Calculations on In2Cd3Cl8 (No. 12) with r²SCAN+rVV10 yield a ΔHf of -1.27 eV atom⁻¹. With DFT (r2SCAN), we obtain for AlKGe2O6 (No. 15) an effective mass of electrons of 0.45 m_0. With DFT (r2SCAN), we obtain for Al11CoLa (No. 12) an average La Bader charge of 1.26 e, an average Co Bader charge of -2.53 e and an average Al Bader charge of 0.12 e. Calculations on Ba2ZnScB3O9 (No. 2) with DFT (r2SCAN) yield a ratio of bulk to shear moduli (K/G) of 2.03, a longitudinal wave velocity of 5.51 km/s, a vt of 3.01 km/s, a mean sound velocity vm of 3.35 km/s, a θ_Debye of 425 K and a κL,min of 1.2 W m⁻¹ K⁻¹. With DFT (r2SCAN), we obtain for alpha-europium(II) metaborate a calculated E_gap of 0.34 eV. With r²SCAN+rVV10, we obtain for FrGdZnS3 (Cmcm) a hole effective mass along the a axis of 0.50 m_0, a hole effective mass along c of 3.9 m_0 and a hole effective mass along b of 7.4 m_0. With DFT (r2SCAN), we obtain for zeta-vanadium pentoxide (No. 12) a me* along b of 0.76 m_0 and an electron mass parallel to the a-axis of 7.1 m_0. With r²SCAN+rVV10, we obtain for TaK3Po3Se (No. 160) (remark: One compound that might be among its lowest competing phases, Ta21Po13 (structure by analogy, space group P6mm, with 136 atoms in its primitive cell), went uncalculated, so the energy above the hull may be too low) an E_hull of 28 meV per atom.